| formula | space group | case | theory | remark | principal ²⁹Si hyperfine value (smallest in size) [MHz] | principal ²⁹Si hyperfine value (middle in size) [MHz] | principal ²⁹Si hyperfine value (largest in size) [MHz] |
|---|---|---|---|---|---|---|---|
| diamond cubic silicon | Fd-3m, #227 | As-Pt pair (AsSi–PtSi), charge -1, spin 1, about C3v symmetry, nucleus: Si with 4 Si at 2.36 Å, 7.69 Å from the atom with the most spin, mean of 6 alike | hybrid DFT (HSE06) | the ground state is unsure; sensitive to the k-mesh; rough, as it's sensitive to the k-mesh; the isotropic part lacks core polarization | -3.43 | -3.52 | -5.87 |
| 4H-silicon carbide | P63mc, #186 | O-O pair (OC–OC), 4H polytype, charge -1, spin 1/2, on the hexagonal site of C and the hexagonal site of C, about C1 symmetry, nucleus: Si with 3 C at 1.90 to 1.95 Å, 2.98 Å from the atom with the most spin | hybrid DFT (HSE06) | the isotropic part lacks core polarization | -142 | -145 | -181 |
| beta-Si3N4 | P63/m | Ti on Si's site, charge -1, spin 1/2, about Cs symmetry, nucleus: Si with 4 N at 1.67 to 1.76 Å, 2.97 Å from the atom with the most spin | hybrid DFT (HSE06) | the isotropic part lacks core polarization | -25.9 | -26.6 | -29.2 |
| sinoite (disilicon dinitride oxide) | - | Si vacancy (VSi), charge -3, spin 1/2, about C1 symmetry, nucleus: Si with 1 O at 1.63 Å and 3 N at 1.65 to 1.74 Å, 1.65 Å from the atom with the most spin | hybrid DFT (HSE06) | the isotropic part lacks core polarization | 27.1 | 31.8 | 32.8 |